Compound & Case & Functional & In–Sb_LG distance (LG: leaving group) [Å] & Magnitude of the imaginary wavenumber [cm^-1] & In···O distance for the bond being formed [Å] & Angle between the forming bond and the leaving-group bond [deg] \\
\hline
the first transition state in the aqueous oxidation of the In-Sb bond of InCl2(H2O)-SbH2 (a cluster model of InSb) by H2O2 & 3 further explicit waters, etchant at 1 mol/L, multistep oxidation; at this point: In-O forms and 2 H transfers & B3LYP-D4/C-PCM & 2.797 & 368 & 2.313 & 91 \\